[r²SCAN] Ti2N in P42/mnm, anti-rutile-type structure, in tension along [001], other stresses relaxed: separation of the titanium–nitrogen neighbours most extended by the load at 27.5% applied tensile strain = 2.370 angstrom, separation of the titanium–nitrogen neighbours most extended by the load at 30% applied tensile strain = 2.398 angstrom, separation of the titanium–nitrogen neighbours most extended by the load at 32.5% applied tensile strain = 2.426 angstrom, separation of the titanium–nitrogen neighbours most extended by the load at 35% applied tensile strain = 2.456 angstrom